Calculated properties

According to r²SCAN, Ni5Sr2Zn5 in Pmmm has a real part of the dielectric function at 633 nm of -7.9 and an absorptive part ε2 of the complex permittivity for 633 nm light of 12.
At the r²SCAN level, Al3Sc2Zn in R-3m shows a Sc atomic magnetic moment μ(Sc) of 0.12 μB.
At the r²SCAN level, Ni2Sc2Ti in P4/mbm shows an interband imaginary permittivity ε″ at 0.5 eV of 55, an interband imaginary permittivity ε″ at 0.75 eV of 43, an interband imaginary permittivity ε″ at 1 eV of 37, an interband imaginary permittivity ε″ at 1.25 eV of 32, an interband imaginary permittivity ε″ at 1.5 eV of 26 and an interband imaginary permittivity ε″ at 2 eV of 19.
At the r²SCAN+rVV10 level, NbTe2 in Fmm2 shows a mean net atomic charge of Nb from Bader analysis of 1.21 e and a mean net atomic charge of Te from Bader analysis of -0.61 e.
According to r²SCAN, Ca2Ga4Pd3Zn in P-4m2 has an interband imaginary permittivity ε″ at 3 eV of 4.6 and an interband imaginary permittivity ε″ at 5 eV of 5.8.
At the r²SCAN+rVV10 level, Cs2S2Se in Cmc21 shows an E_form of -1.0 eV atom⁻¹.
According to r²SCAN, PdPt4Rh4 in I4/mmm has a slope of ln(magnetic moment) vs. ln(volume) of 5.72 and a bulk modulus B of 227 GPa.
At the r²SCAN+rVV10 level, C4H6ClLiO6 in P-1 shows a Vzz at the Li nucleus of 0.04 ×10²¹ V/m², a lithium electric field gradient (EFG) asymmetry parameter of 0.87, a Li quadrupolar coupling constant CQ (absolute value) of 0.039 MHz, a highest ν_NQR(Li) of 0.022 MHz, a Vzz at the Cl nucleus of -1.62 ×10²¹ V/m² and a chlorine electric field gradient (EFG) asymmetry parameter of 0.90.